Computed values

We ran DFT-HSE06 on vacancy-mediated antimony diffusion on the silicon sublattice in 3C-SiC (neutral charge state, unpaired electrons: 1) and found that its migration barrier in all three dimensions is 5.05 eV and its highest transition-state energy among solute hops is 4.39 eV.